| Crystal | Symmetry | Case | Theory | Remark | Result |
|---|---|---|---|---|---|
| Co3Sn7 | Im-3m | neutral tin vacancy (VSn) (4-fold site), 40-atom supercell, Co-rich conditions | DFT (r2SCAN) | doubtful | formation energy 0.89 eV |
| B2CsO6Ta | Pmn2_1 | - | rMS-RPBEl | - | theoretical widest gap near the Fermi level 3.749 eV; theoretical gap between filled and empty levels 3.749 eV |
| GaSi2Y2(100) surface | Immm | 6.0 Å thick layer | DFT (r2SCAN) | - | density of states within about 0.2 eV of the Fermi level 0.675 states/eV per atom |
| Hf2Ir | Fd-3m | Ti substituting for Hf (6-fold site), 1 in 16 | DFT (r2SCAN) | - | density of states within about 0.4 eV of the Fermi level 0.806 states/eV per atom |